Calculated properties

Compound, Space group, System, Theory, Result
rhombohedral Sc2GaAlO6, R3, "neutral O vacancy (VO) (site 2 of 2), 40 atoms/cell", DFT (r2SCAN), mean outward shift of the defect site's first shell of neighbours -0.064 Å; largest shift of a host atom 0.543 Å
cubic CsKSnCl6, F-43m, "(110)-oriented surface, 7.4 Å thick layer", PET-OMAD-S (machine-learned potential), surface energy 0.1 J/m²